When PbGeTe₄ (I422) (+0.5% isotropic strain within the (001) plane) is calculated with r²SCAN+SOC, the density of states within about 0.2 eV of the Fermi level is 0.134 states/eV per atom, the energy relative to the unstrained cell is 0.393 meV/atom and the mean in-plane stress, positive in tension is 0.417 GPa.
We ran hybrid DFT (HSE06) on ZrAl3-type Pd₃In (I4/mmm) (-2% isotropic strain within the (100) plane) and found that its density of states within about 0.2 eV of the Fermi level is 0.131 states/eV per atom, its energy relative to the unstrained cell is 8.488 meV/atom and its mean in-plane stress, positive in tension is -4.534 GPa.
When Ti₄SiN₃ (R-3m) is calculated with vdW-DF3-opt2, the density of states within about 0.2 eV of the Fermi level is 0.567 states/eV per atom.
When ScZn₃ intermetallic (Pm-3m) is calculated with DFT (r2SCAN), the density of states within about 0.2 eV of the Fermi level is 0.761 states/eV per atom, the mean Fermi velocity is 5.199 10⁵ m/s, the Drude plasma energy (mean over directions) is 6.789 eV and the resistivity times mean free path, ρλ (mean over directions) is 7.060 10⁻¹⁶ Ω m².
We ran BEEF-vdW on MnRh2Ga (Fm-3m) (+1.5% uniaxial strain along [001], other dimensions held) and found that its density of states within about 0.2 eV of the Fermi level is 0.706 states/eV per atom, its mean Fermi velocity is 2.392 10⁵ m/s, its spin polarisation near the Fermi level is 71.77 %, its largest spin moment on one atom is 3.594 μB, its energy relative to the unstrained cell is 2.246 meV/atom and its uniaxial stress, positive in tension is 3.454 GPa.
We ran AM05 on Ti₃VC₂N₂ (R-3m) and found that its density of states within about 0.2 eV of the Fermi level is 0.397 states/eV per atom.
We ran DFT (LDA) on ScTaN2 (P63/mmc) and found that its density of states within about 0.2 eV of the Fermi level is 0.025 states/eV per atom.
When YMo₂Al₄ intermetallic (I4/mmm) is calculated with DFT-PBEsol, the density of states within about 0.2 eV of the Fermi level is 0.502 states/eV per atom, the shear modulus (Hill average) is 89.82 GPa, the Young's modulus (Hill average) is 221.9 GPa, the elastic constant C11 is 245.7 GPa, the elastic constant C12 is 103.2 GPa and the elastic constant C13 is 63.40 GPa.
We ran PBEsol+D3(BJ) on MgSnHg2S4 (Cm) and found that its density of states within about 0.2 eV of the Fermi level is 0.081 states/eV per atom.
When ZrGa₂ intermetallic (P6/mmm) is calculated with BEEF-vdW, the density of states within about 0.2 eV of the Fermi level is 0.207 states/eV per atom and the mean Fermi velocity is 4.552 10⁵ m/s.
When TaAu (P4/nmm) is calculated with DFT-PBEsol, the density of states within about 0.2 eV of the Fermi level is 0.768 states/eV per atom, the shear modulus (Hill average) is 25.23 GPa, the Young's modulus (Hill average) is 72.66 GPa, the Poisson's ratio (Hill average) is 0.440, the longitudinal speed of sound in a polycrystal is 3.590 km/s and the transverse speed of sound in a polycrystal is 1.177 km/s.
When TaRh intermetallic (P4/mmm) is calculated with hybrid DFT (HSE06), the density of states within about 0.2 eV of the Fermi level is 0.629 states/eV per atom and the mean Fermi velocity is 7.340 10⁵ m/s.
When ZrTiLiIn intermetallic (P4mm) is calculated with rSCAN, the density of states within about 0.2 eV of the Fermi level is 0.479 states/eV per atom.
When LaRhGe (lanthanum rhodium germanide) (P-6m2) (in the LaNiGe lattice) is calculated with hybrid DFT (HSE06), the density of states within about 0.2 eV of the Fermi level is 0.711 states/eV per atom and the mean Fermi velocity is 4.251 10⁵ m/s.
We ran MS-B86bl on Hf₆CNO (P312) (uniaxial [1-100] strain of -4.5%) and found that its density of states within about 0.2 eV of the Fermi level is 0.674 states/eV per atom.
We ran DFT-PBEsol on Be₂Pb₂P₃Sb (C2) (in the Be₂Sn₂P₃Sb lattice) and found that its density of states within about 0.2 eV of the Fermi level is 0.086 states/eV per atom.
When Ni₂GaSi (nickel gallium silicide) (P4/mmm) is calculated with MS2, the density of states within about 0.2 eV of the Fermi level is 0.242 states/eV per atom and the mean Fermi velocity is 7.965 10⁵ m/s.
We ran DFT (r2SCAN) on NbAu₂ intermetallic (P6/mmm) (at a pressure of 12 GPa) and found that its density of states within about 0.2 eV of the Fermi level is 0.270 states/eV per atom and its mean Fermi velocity is 6.999 10⁵ m/s.
When WSi (tungsten silicide) (P2₁3) is calculated with TPSS, the density of states within about 0.2 eV of the Fermi level is 0.574 states/eV per atom.
When Mo2RuNi (P4/mmm) is calculated with DFT (r2SCAN), the density of states within about 0.2 eV of the Fermi level is 0.587 states/eV per atom, the mean Fermi velocity is 5.263 10⁵ m/s, the Drude plasma energy (mean over directions) is 6.463 eV, the Drude plasma energy (in the basal plane) is 6.435 eV, the Drude plasma energy (along c) is 6.518 eV and the resistivity times mean free path, ρλ (mean over directions) is 7.457 10⁻¹⁶ Ω m².
When Zr₂MoAu intermetallic (Fm-3m) (in the Ti₂MoAu lattice) is calculated with r²SCAN-L, the density of states within about 0.2 eV of the Fermi level is 0.682 states/eV per atom and the mean Fermi velocity is 4.600 10⁵ m/s.
We ran DFT-PBEsol on Zn (R-3m) and found that its density of states within about 0.2 eV of the Fermi level is 0.283 states/eV per atom, its mean Fermi velocity is 13.09 10⁵ m/s, its Drude plasma energy (mean over directions) is 10.21 eV, its Drude plasma energy (in the basal plane) is 9.889 eV, its Drude plasma energy (along c) is 10.82 eV and its resistivity times mean free path, ρλ (mean over directions) is 6.987 10⁻¹⁶ Ω m². Experiment gives Zn (P63/mmc) a plasma energy of 10.01 eV and a plasma energy of 10 eV.
When MgLaPt₂Al₂ intermetallic (P-3m1) is calculated with DFT-PBEsol, the density of states within about 0.2 eV of the Fermi level is 0.619 states/eV per atom, the Drude plasma energy (mean over directions) is 4.746 eV, the Drude plasma energy (in the basal plane) is 5.103 eV, the Drude plasma energy (along c) is 3.936 eV, the resistivity times mean free path, ρλ (mean over directions) is 12.52 10⁻¹⁶ Ω m² and the resistivity times mean free path, ρλ (in the basal plane) is 11.07 10⁻¹⁶ Ω m².
We ran r²SCAN+rVV10 on Pb₃Se₄ (lead selenide) (C2/m) and found that its density of states within about 0.2 eV of the Fermi level is 0.512 states/eV per atom.